DFT results

[HISS] Mn5Si3-type Nb5Si3, tungsten on the silicon site, x_W = 8.33%: DOS near EF (about ±0.4 eV) = 0.406 states/eV per atom
[LDA] Sn3AsTe2 [I4/mmm], (1 1 0) surface plane, film 6.1 angstroms in thickness: specific surface energy = 0.26 J/m²